Calculated properties

Compound, Space group, Case, Theory, Remark, M_tot per cell [Bohr magnetons], Maximum local spin moment [Bohr magnetons]
Sr4Sn2PO7, No. 35, far pair, DFT (LDA), doubtful, 0.375, 0.052
Mg2VNi9, No. 123, "titanium incorporated on the vanadium sublattice, 1 in 4", GAM, -, 0.002, 0.001
Pb2AlTaO6, No. 148, "silicon incorporated on the aluminum sublattice, 1 in 4", DFT (PBEsol), "doubtful: the moment doesn't fit the electron count, so bands are partly filled on this k-mesh", 0.777, 0.059
Cs2Mn3Te4, No. 72, "neutral cesium-site vacancy, 36-atom cell", r2SCAN+rVV10, not the ground state, 59, 4.557